Calculated properties

Compound; Symmetry; Case; Functional; Remark; Result
β-Ga2O3 (C2/m) with In on 1.67% of the Ga sites (6.3×10²⁰ cm⁻³); -; periodic array of neutral dopants, site beside 6 O, at the undoped r2SCAN lattice, no spin-orbit coupling; r2SCAN; not checked against measurements; impurity scattering potential for electrons (rms matrix element times cell volume) at q = 0.56 Å⁻¹ and 0.92 eV from the conduction band edge 23 eV Å³
TiN(111) covered by 2/3 ML O + 1/3 ML OH, both on the N sites that continue the bulk lattice; -; "surface Ti atom (bonded to H and 3 O, and to 2 Cl and Mo of the adsorbate; 0.8 Å above the adsorbate-free surface's top heavy atom) beside intact adsorbed MoCl5, adsorbed at a surface density of 1.08 × 10¹⁴ per cm²"; r²SCAN ΔSCF on r²SCAN+rVV10 geometries; "its lab check passed, but had no case like this; an idealized termination; may be in another magnetic state; its calibration, in a metal, may not carry over; a bond of the surface opens; may include a change of magnetic state"; Ti 2p3/2 core-level binding energy (CLBE, Fermi-level reference, aligned to one measured peak) 454.89 eV
initially bare InP(110), after adsorbing 2.0 HCl per nm²; -; removal of one surface atom as InCl3(g), 1.47 nm² cell; r²SCAN+rVV10; "not checked against measurements; an upper bound"; removal energy at the easiest site found, with any ligands taken from the surface 3.94 eV
diamond (C); -; C interstitial, charge +1, spin 1/2, about D2 symmetry, nucleus: C with 4 C at 1.50 to 1.55 Å, 3.53 Å from the atom with the most spin, mean of 4 alike; r²SCAN on HSE06 geometries; -; Voronoi atomic spin population ρ 0.009 electrons
HF2⁻ attack on SiH2(OSiH3)–OSiH3 (molecular model of HSQ) in water with cleavage of the Si–O bond; -; plus 3 explicit H2O, etchant conc. 1 M, proceeding associatively; ωB97M-V/C-PCM//B3LYP-D4; "this method missed its lab check; the change with temperature is unreliable"; log10 of the Eyring rate constant per bond (s⁻¹) at 80 °C and 1 M etchant 4.4
gas-phase dissociation MoCl4(OEt) → MoCl4 + OEt; -; -; ωB97M-V//ωB97X-D3(BJ); "not checked against measurements; a structure keeps a stray imaginary mode"; bond dissociation energy (BDE) at 0 K 2.16 eV
isolated Al atom on defective free-standing ML 1T-PtSe2 (one V_Se, upper Se sublayer); -; -; r²SCAN+rVV10; "not checked against measurements; may not be converged; leaving the opening costs more"; "crossing barrier from the upper face to the lower face, with the landed adatom as initial state 2.63 eV; permeation barrier through the sheet from the lower side, relative to the adsorption site where the atom lands 0.04 eV"
clean Pt(111); -; "tetrakis(dimethylamido)hafnium adsorbed on a full inhibitor layer of aniline (bound by aniline → aniline*; 1.8 per nm²), slab cell with a surface area of 1.67 nm²"; r²SCAN+rVV10; -; "shortest Hf–N distance between the molecule and an inhibitor (Hf in the molecule, N in the inhibitor) 2.50 Å; height of the precursor Hf atom above the topmost heavy atom of the undisturbed layer 2.4 Å; Bader net charge of the adsorbate 0.01 e"
amorphous indium gallium zinc oxide with an atomic ratio of In:Ga:Zn = 3:1:2; -; "O atom (bonded to 1 In, 1 Ga and 1 Zn; 2.89 Å from the defect) at an O vacancy holding one H (charge +1; as H on metal; the missing O was bonded to 4 In; nearest metals In at 2.0 Å, In at 2.3 Å, In at 2.4 Å, In at 2.4 Å and In at 3.4 Å)"; r2SCAN; "such values missed their lab check; a learned potential made the glass; the structure isn't a minimum in HSE06; includes a lasting rearrangement of the glass; the sign means little, as η is near 1"; "nuclear quadrupole coupling constant C_Q of ¹⁷O 2.63 MHz; asymmetry parameter of the nuclear quadrupole interaction 0.95"
the gas-phase dissociative ionization e⁻ + Hdmamp → CH3C(CH2)(CH3)OH + NMe2⁺ + 2 e⁻; -; parent molecule: 1-dimethylamino-2-methyl-2-propanol; r²SCAN-D4//ωB97X-D3(BJ); "a ground state's spin is unsure; the ion is taken intact, though it has a lower isomer"; 0 K thermochemical limit for the reaction 11.56 eV
gas-phase reaction SnMe3(nPr) → SnHMe3 + propene; -; -; ωB97M(2)//PBE0-D3(BJ); not checked against measurements; molar enthalpy of reaction, Δ_rH_m, at 298 K 98.6 kJ mol⁻¹
reaction Ni(PF3)4* → Ni(PF3)3* + PF3* on Al/Ni-terminated NiAl(110) precovered with 4.9 Al(CH3) per nm²; -; lateral cell area: 1.64 nm²; rev-vdW-DF2; this method puts whole depositions too far uphill; reaction energy with each species adsorbed separately -1.03 eV
clean Mo(110); -; "reaction MoO2Cl2 → MoO2Cl* + Cl* at a full inhibitor layer of 1,3-dimethylimidazol-2-ylidene (bound by IMe → C5H7N2* + ½ H2; 2.6 per nm²), slab cell with a surface area of 1.54 nm²"; optB88-vdW//r²SCAN+rVV10; "not checked against measurements; an unconfirmed saddle; the inhibitors move aside, over an unknown barrier"; "E_TS relative to the separated reactants -1.36 eV; ΔE‡ (from the adsorbed state) 0.17 eV"
Mo((CH3)3CN)2(N(CH3)2)2 adsorbed on Mo/N-terminated β-Mo2N(001); -; -; rev-vdW-DF2; -; "vibrational zero-point energy change accompanying adsorption 0.05 eV; net adsorbate charge (Bader partitioning of the electron density) -1.38 e; adsorption-induced work function change at a coverage of one adsorbate per 1.62 nm² -0.96 eV; ω_max of the adsorbate (harmonic) 3160 cm^-1"
methylated amorphous SiO2 (a model of SiOCH), with 2.8 Si-CH3 and 1.4 OH per nm²; -; tetrakis(dimethylamido)titanium adsorbed, 1.45 nm² cell, gas at 10 Pa; transition-state theory on r²SCAN+rVV10; "not checked against measurements; one patch of a glass that a learned potential made; the slab may have a lower form"; log10 of the equilibrium fractional coverage of the molecular (non-dissociated) precursor state at 250 °C, ignoring its reactions -6.8
Ru(Me-amd)(CO) adsorbed on Ru/Si-terminated CsCl-type RuSi(110); -; Me-amd: N,N'-dimethylacetamidinate; rev-vdW-DF2; this method missed its lab check; energy of formation from Ru(s), CH4(g), NH3(g), H2O(g) and H2(g) 5.04 eV
Pca2_1 Hf0.5Zr0.5O2(111) ferroelectric capacitor with Si-terminated CoSi2(111) electrodes under short-circuit boundary conditions; -; 6 cation planes thick, ordered alloy, fluorite-type CoSi2 strained to fit the film, abrupt single-domain model, polarization counted from cubic fluorite, planes counted from the interface that the polarization points away from; r²SCAN+rVV10; not checked against measurements; "average cation Bader charge in cation layer 1 2.59 e; average cation Bader charge in cation layer 2 2.67 e; average cation Bader charge in cation layer 3 2.67 e; average cation Bader charge in cation layer 4 2.67 e; average cation Bader charge in cation layer 5 2.67 e; average cation Bader charge in cation layer 6 2.54 e"
an interstitial O2 molecule in amorphous In-Ga-Zn oxide (In:Ga:Zn = 1:1:4); -; at a site beside a void where it rests at charge 0 as a triplet O2 molecule, with O bonded to no metal, and O bonded to Zn at 2.38 Å; HSE06 (relaxed in HSE06); "a learned potential made the glass; not checked against measurements, and a related check on crystals missed; one site in one model"; "E_c − ε(−2/0) 0.79 eV; E_c − ε(−1/0) 0.95 eV; E_c − ε(−2/−1) 0.63 eV"
clean NiSi(010) (Pnma setting, b the shortest axis); -; "surface Ni atom (bonded to H and 4 Si, and to Si of the adsorbate; 0.2 Å above the adsorbate-free surface's top heavy atom) beside intact adsorbed SiH4, adsorbed at a surface density of 0.89 × 10¹⁴ per cm²"; r²SCAN+rVV10; "the thin slab distorts; the surface is metastable, as it has a lower form; at best metastable, as a reacted form is lower"; "length of the Ni–H bond 1.59 Å; minimum bond distance r_min(Ni–Si) 2.27 Å; length of the longest nickel–silicon bond 2.39 Å; Ni–Si bond length to the adsorbate 2.36 Å"
gas-phase dissociation (SiMe2OMe)2O → CH3OSi(CH3)2OSi(CH3)2OCH2 + H; -; parent molecule: 1,3-dimethoxytetramethyldisiloxane; r²SCAN-D4//ωB97X-D3(BJ); not checked against measurements; bond dissociation energy (BDE) at 0 K 3.85 eV
gas-phase dissociation AlH(OMe)2 → Al(OMe)2 + H; -; -; PBE0-D3(BJ)//ωB97X-D3(BJ); not checked against measurements; bond dissociation energy (BDE) at 0 K 3.45 eV
wurtzite AlN; P63mc; Sr on Al's site; r2SCAN; -; net atomic charge of Sr from Bader analysis, defect charge state -1 1.38 e
Si3N4; P6_3/m, #176; β-Si3N4-type phase, compressive loading in the [2-1-10] direction, remaining stresses relaxed to zero; r2SCAN; the structure may change to another form before the highest stress; "ε_trans along [0001] at ε_axial = −14.5% 2.9 %; ε_trans along [0001] at ε_axial = −14.8% 2.9 %; ε_trans along [0001] at ε_axial = −15% 3.0 %; ε_trans along [0001] at ε_axial = −15.2% 3.1 %; ε_trans along [0001] at ε_axial = −15.5% 3.1 %; ε_trans along [0001] at ε_axial = −15.8% 3.2 %"
Si DB with three O nearest neighbours near the Si(001)/SiO2 interface (model #4); -; z = 3.3 Å into amorphous SiO2, with z = 0 at interface 1; HSE06; "one site in one model; one charge is only metastable; this method missed its lab check"; trap energy E_T − E_V for the 0/-1 transition, referenced to the Si valence band 2.10 eV
freestanding Hf0.5Zr0.5O2 membrane with (110) faces and 6 cation layers, derived from the tetragonal P42/nmc polymorph; -; Miller indices referred to a 3.6 × 3.6 × 5.2 Å cell, alternating Hf and Zr planes, 1 H2O adsorbed per 26 Å² cell on each surface; r²SCAN on r²SCAN+rVV10 geometries; "the same calculation in r2SCAN+rVV10 missed its lab check; it may have no barrier to the lower form; only metastable"; "surface energy σ (mean of both faces, relative to the crystal and free H2O at 0 K) 0.8 J/m^2; adsorption energy per H2O relative to the bare film (negative if favorable) -1.908 eV"
clean Ru(0001); -; "C atom (in C2H6FSi; bonded to 3 H and Si; one of 2 alike) of reacted SiMe3F (split into C2H6FSi (on Ru) and CH3 (on Ru)), adsorbed at a surface density of 0.99 × 10¹⁴ per cm²"; PBEsol ΔSCF on r²SCAN+rVV10 geometries; "its lab check passed, but had no case like this; other products may be lower"; C 1s core-level binding energy (CLBE, Fermi-level reference, aligned to one measured peak) 283.72 eV
the gas-phase dissociation SnH2(OH2)⁻ (in loosely held pieces) → SnH2⁻ + H2O; -; -; ωB97M-V//ωB97X-D3(BJ); not checked against measurements; dissociation energy at 0 K 0.41 eV
surface-hydroxylated (0001) α-Al2O3 (areal density of bridging OH = 15.3 nm⁻²); -; "Cl atom (bonded to Mo; one of 3 alike) of intact adsorbed MoOCl4, adsorbed at a surface density of 0.73 × 10¹⁴ per cm²"; HSE06 ΔSCF on r²SCAN+rVV10 geometries; "its lab check passed, but had no case like this; a bond of the surface opens; less sure, as electrons probably drifted into a level that the hole pulls down; a charge-transfer final state, so the main line may lie higher"; chlorine 2p3/2 ionisation energy referred to the adsorbate-free surface's vacuum level after calibration against a single measured line 202.92 eV
O on N's site in a stack of monoclinic HfO2(010) between TiN(001) electrodes with 3.7 more O per nm²; -; in the electrode's outer plane at interface 1, at a site bonded to 5 Ti, 9.4×10¹³ per cm²; PBEsol; "one site in one model; not checked against measurements"; defect formation energy for electrons exchanged with the electrode Fermi level, with respect to O2 and N2 molecules -2.32 eV
the gas-phase dissociation MoCl5(SMe2)⁻ → MoCl4(SMe2)⁻ + Cl; -; -; ωB97M-V//ωB97X-D3(BJ); "not checked against measurements; far from the other functionals"; dissociation energy at 0 K 2.80 eV
H-covered Si(111) with one adatom bound to each topmost Si; -; etch step (*Si)3Si• + CH3Cl(g) → (*Si)3SiCl + CH3(g) (the dangling bond taking Cl from CH3Cl), 1.15 nm² slab model; RPBE//r²SCAN+rVV10; "r2SCAN+rVV10 missed its lab check on barriers; semilocal DFT tends to lower or remove radicals' barriers"; "intrinsic activation barrier (referenced to the adsorbed reactants) 0.22 eV; TS energy relative to isolated reactants 0.36 eV; backward activation energy E_a,b (adsorbed products as reference) 0.62 eV; overall activation energy (maximum energy rise from any state to any later state, desorption included) 0.36 eV"
isolated neutral Ge–Au atom pair; -; lowest-lying state found, unrestricted orbitals; scalar-relativistic r²SCAN; spin-contaminated, so the true ground state's may differ; net unpaired electron count at an internuclear distance of 0.35 Å 1